According to r²SCAN+rVV10, MoK₂OS₃ (Pnma) has an energy above the ground-state hull of 11 meV atom⁻¹, an atomization energy per atom of 4.25 eV/atom and a theoretical density of 2.70 g/cm³.